Calculated properties

| Formula | Symmetry | System | Method | Remark | Result |
|---|---|---|---|---|---|
| MgAl$_{2}$O$_{4}$ spinel | No. 227 | P interstitial | r²SCAN with HSE06 band edges | a lower state may be missing; the guest may have taken a host atom's site; an unsure finite-size correction; the host's gap may be too narrow | (5+/3+) CTL above the VBM 2.82 eV; (5+/3+) CTL below the CBM 4.36 eV |
| 4H-SiC | P63mc | Al on Si's site next to C on Si's site, in its lowest form at each charge | DFT-HSE06 | not checked against measurements | acceptor ionization energy (0/−) 0.44 eV; pressure dependence of the (0/-1) level above E$_{V}$, d(E$_{T}$ − E$_{V}$)/dP 0 meV/GPa; pressure dependence of the (0/-1) level depth below E$_{C}$, d(E$_{C}$ − E$_{T}$)/dP 2 meV/GPa |
| cubic Y$_{2}$O$_{3}$ | No. 206 | Ni on the Y site, 6-coordinate Y site, mean Y–O bond length 2.28 Å, spin-only moments 2 μB (charge -1) and 1 μB (charge -2), charge -1 in a higher-lying local minimum | DD-r²SCAN | - | (−/2−) CTL above the VBM 5.60 eV; (−/2−) CTL below the CBM 1.21 eV |
| cubic BAs | F-43m | Ti on B's site | DD-RSH-CAM | less sure for a partly filled d or f shell; this method missed its lab check | acceptor ionization energy (0/−) 1.32 eV; (0/−) CTL below the CBM 0.47 eV |
| AlN | - | Li on the Al site, total spin moment of 3 μB in the +1 charge state and 2 μB in the 0 charge state, with a metastable structure in the 0 charge state | DFT-HSE06 | the spin is unsure | (+/0) CTL above the VBM 0.53 eV; donor ionization energy (+/0) 5.07 eV |
| α-Ga$_{2}$O$_{3}$ | - | K on the Ga site | DFT-HSE06 | the host's gap may be too narrow | (+/0) CTL above the VBM 1.10 eV; donor ionization energy (+/0) 3.54 eV; acceptor ionization energy (0/−) 1.50 eV; (0/−) CTL below the CBM 3.14 eV; (−/2−) CTL above the VBM 1.96 eV; (−/2−) CTL below the CBM 2.68 eV |
| monoclinic HfO$_{2}$ | No. 14 | S on the O site next to Sr on the Hf site, global-minimum configuration found for each charge state | DD-r²SCAN | its two charges lie on unlike sites or axes; not checked against measurements | (2+/0) CTL above the VBM 2.44 eV; pressure dependence of the (+2/0) level above E$_{V}$, d(E$_{T}$ − E$_{V}$)/dP -9 meV/GPa; pressure dependence of the (+2/0) level depth below E$_{C}$, d(E$_{C}$ − E$_{T}$)/dP 17 meV/GPa |
| baddeleyite (ZrO$_{2}$) | - | Pt on the Zr site, total spin moment of 1 μB in the -3 charge state and 0 μB in the -4 charge state, with a metastable structure in the -3 charge state | HISS | it has rearranged away from the named sites; one charge is never the lowest (negative U); this method missed its lab check | (3−/4−) CTL above the VBM 4.39 eV; (3−/4−) CTL below the CBM 1.74 eV |
| monoclinic BiSbTe$_{3}$ | No. 10 | Ca on the Bi site, chemically ordered alloy | r²SCAN+rVV10 with HSE06 band edges + a hydrogenic model with r²SCAN's band mass | an unsure finite-size correction; spin-orbit coupling matters here, and is left out; this method missed its lab check | acceptor ionization energy (0/−) 0.00 eV; (0/−) CTL below the CBM 0.60 eV |
| ordered Hf$_{0.5}$Zr$_{0.5}$O$_{2}$ | No. 4 | Sc on the Hf site, chemically ordered alloy | DFT-HSE06 | less sure for a partly filled d or f shell; the host's gap may be too narrow; not checked against measurements | (+/−) CTL above the VBM 1.06 eV; (+/−) CTL below the CBM 4.67 eV |
| tetragonal PbTiO3 | P4mm | Pt on Ti's site | DFT-HSE06 | spin-orbit coupling matters here, and is left out; less sure for a partly filled d or f shell; the host's gap is unsure | (+/0) CTL above the VBM 0.21 eV; donor ionization energy (+/0) 2.91 eV; (0/2−) CTL above the VBM 1.66 eV; (0/2−) CTL below the CBM 1.46 eV; (2−/4−) CTL above the VBM 2.15 eV; (2−/4−) CTL below the CBM 0.96 eV |
| monolayer puckered GeSe (free-standing) containing F_Se | - | - | dielectric-dependent range-separated hybrid r²SCAN | the defect holds the carrier little better than the perfect sheet does; the same atoms are lower as another defect; an unsure charge correction; such values missed their lab check | (−/2−) CTL above the VBM 2.42 eV; (−/2−) CTL below the CBM 0.23 eV; (-1/-2) charge transition level relative to the vacuum level -3.09 eV |
| GaN | - | Mn on the Ga site next to Sn on the Ga site, global-minimum configuration found for each charge state | DFT-r2SCAN | not checked against measurements | (+/0) CTL above the VBM 1.06 eV; pressure dependence of the (+1/0) level above E$_{V}$, d(E$_{T}$ − E$_{V}$)/dP 13 meV/GPa; pressure dependence of the (+1/0) level depth below E$_{C}$, d(E$_{C}$ − E$_{T}$)/dP 23 meV/GPa |
| Sb substitutional at the Se site of freestanding single-layer 1T-ZrSe$_{2}$ | - | - | DFT-HSE06 | such values missed their lab check | acceptor ionization energy (0/−) 0.62 eV; (0/−) CTL below the CBM 0.58 eV; (0/-1) charge transition level relative to the vacuum level -5.55 eV |
| interstitially incorporated Ge in H-containing amorphous SiBCN (8% H) | - | mean of per-cell minimum-energy sites | DD-PBE0 on r²SCAN geometries | not checked against measurements; the glass is a bond-switching model; the guest binds to a flaw of the glass in some cells; a charge between them is left out, as it didn't stay on the guest | (2+/0) CTL above the VBM 1.66 eV |
| alpha-Al$_{2}$O$_{3}$ | No. 167 | Cu interstitial, total magnetic moment 1 μB for q = +2 and 0 μB for q = +1 | HISS | this method missed its lab check | (2+/+) CTL above the VBM 3.43 eV; (2+/+) CTL below the CBM 6.01 eV |
| c-BN | - | Ce on the B site | G0W0@r²SCAN + r²SCAN relaxation energies | not converged with the cell's size; less sure for a partly filled d or f shell; the host's gap may be too narrow; a doubtful quasiparticle; not checked against measurements | (+/0) CTL above the VBM 4.14 eV |
| monoclinic Al$_{7}$BN$_{8}$ | No. 8 | Ni interstitial, chemically ordered alloy | DFT-HSE06 | a lower state may be missing; less sure for a partly filled d or f shell; the host's gap may be too narrow; this method missed its lab check | (2+/+) CTL above the VBM 0.40 eV; (2+/+) CTL below the CBM 4.64 eV; (+/0) CTL above the VBM 2.32 eV; donor ionization energy (+/0) 2.72 eV |
| tetragonal ordered AlSb$_{0.5}$As$_{0.5}$ | No. 115 | P on the Al site, chemically ordered alloy | r²SCAN+rVV10 with HSE06 band edges | spin-orbit coupling matters here, and is left out | (2+/+) CTL above the VBM 0.31 eV; (2+/+) CTL below the CBM 1.02 eV; (+/0) CTL above the VBM 0.71 eV; donor ionization energy (+/0) 0.62 eV |
| argutite (GeO$_{2}$) | - | N interstitial | DFT-HSE06 | a lower state may be missing; the host's gap may be too narrow; this method missed its lab check | (3+/+) CTL above the VBM 1.68 eV; (3+/+) CTL below the CBM 2.09 eV |
| 1T-ZrS$_{2}$ (monolayer, free-standing), defect: In adatom | - | - | DFT-HSE06 | a shallow level, mostly set by the cell's size; depends on the cell's size; such values missed their lab check | (+/0) CTL above the VBM 1.80 eV; donor ionization energy (+/0) 0.25 eV; (+1/0) charge transition level relative to the vacuum level -5.31 eV |
| isolated Co atom dissolved in bond-switching-generated amorphous SiO$_{2}$ of standard density | - | mean of per-cell minimum-energy sites | DD-PBE0 on r²SCAN geometries | not checked against measurements; the glass is a bond-switching model | (2+/+) CTL above the VBM 5.19 eV; (+/−) CTL above the VBM 7.54 eV |
| one excess Zr atom in hydrogenated a-SiN at 20 at.% H | - | mean of per-cell minimum-energy sites | DD-PBE0 on r²SCAN geometries | not checked against measurements; the glass is a bond-switching model | (4+/3+) CTL above the VBM 1.36 eV; (3+/2+) CTL above the VBM 1.40 eV |
| an extra Ag atom in porous organosilicate glass (SiCOH) with two methyl groups to three Si | - | mean over cells' lowest sites | DD-PBE0 on r²SCAN geometries | not checked against measurements; the glass is a bond-switching model | (+/0) CTL above the VBM 6.57 eV; acceptor ionization energy (0/−) 7.91 eV |
| C | Fd-3m | Na on C's site, net spin 0 μB at charge +1 and 1 μB at charge 0, in a metastable form at charge 0 | DFT-HSE06 | the spin is unsure; may be a broken-symmetry spin state | (+/0) CTL above the VBM 1.68 eV; donor ionization energy (+/0) 3.62 eV |
| tetragonal BaTiO$_{3}$ | No. 99 | Ar interstitial | r²SCAN with HSE06 band edges | the perfect host is probably unstable at 0 K; a lower state may be missing; the carriers may be the host's own; the host's gap is unsure; the carriers probably lie mostly on the host's atoms; the guest may have taken a host atom's site | (2+/0) CTL above the VBM 2.24 eV; (2+/0) CTL below the CBM 1.07 eV |
| luzonite Ga$_{0.75}$Al$_{0.25}$As | - | Fe on the Ga site, chemically ordered alloy | r²SCAN with HSE06 band edges | less sure for a partly filled d or f shell; this method missed its lab check | acceptor ionization energy (0/−) 0.78 eV; (0/−) CTL below the CBM 0.89 eV |
| substitutional F at the S site in a freestanding 2H-WS$_{2}$ monolayer under a compressive biaxial strain of 2% | - | - | r²SCAN+rVV10 with spin–orbit coupling | such values missed their lab check | (+/0) CTL above the VBM 0.84 eV; donor ionization energy (+/0) 0.92 eV; (+1/0) charge transition level relative to the vacuum level -4.81 eV; acceptor ionization energy (0/−) 1.70 eV; (0/−) CTL below the CBM 0.06 eV; (0/-1) charge transition level relative to the vacuum level -3.95 eV |
| hexagonal La2O3 | P-3m1 | Zr on La's site next to interstitial O, in its lowest form at each charge | DD-r²SCAN | not checked against measurements | (2+/+) CTL above the VBM 0.92 eV; pressure dependence of the (+2/+1) level above E$_{V}$, d(E$_{T}$ − E$_{V}$)/dP -18 meV/GPa; pressure dependence of the (+2/+1) level depth below E$_{C}$, d(E$_{C}$ − E$_{T}$)/dP 21 meV/GPa |
| c-In$_{2}$O$_{3}$ | - | Ir on the In site, In site, CN = 6 (O), d$_{avg}$ = 2.18 Å, M = 2 μB (q = +2), 1 μB (q = +1) | DFT-HSE06 | - | (2+/+) CTL above the VBM 1.16 eV; (2+/+) CTL below the CBM 1.44 eV |
| Co atom inserted into amorphous Ge$_{2}$As$_{3}$Se$_{5}$ | - | mean of per-cell minimum-energy sites | DD-PBE0 on r²SCAN geometries | not checked against measurements; a learned potential made the glass; the guest binds to a flaw of the glass in some cells | (2+/+) CTL above the VBM 0.29 eV; (+/0) CTL above the VBM 0.96 eV; acceptor ionization energy (0/−) 1.11 eV |
| an adatom of Ni on free-standing monolayer 1T-SnSe2 | - | - | rev-vdW-DF2 | at one charge the adatom has sunk in, nearly as a split interstitial; such values missed their lab check | (2+/+) CTL above the VBM -0.57 eV; (2+/+) CTL below the CBM 1.29 eV; (+2/+1) charge transition level relative to the vacuum level -6.75 eV |